First-principles data

1. IrCuAl2 (Cmme, #67), neutral aluminum monovacancy (14-fold site), 32-atom cell: DFT-PBEsol density of states within about 0.4 eV of the Fermi energy 0.227 states/eV per atom
2. Be2HgZn3Te6 (Cm, #8): HISS computed widest gap in the density of states around EF 2.275 eV, computed energy of the lowest unoccupied state relative to the highest occupied state 2.275 eV
3. Zr8NO2, (10-10) film, about 12 Å thick (on the ordered crystal's own axes), with Se for the outermost O: HSEsol workfunction 3.41 eV
4. HgHI (P1, #1), 2D slab, 1 layer: HSEsol computed direct gap Eg,dir 2.481 eV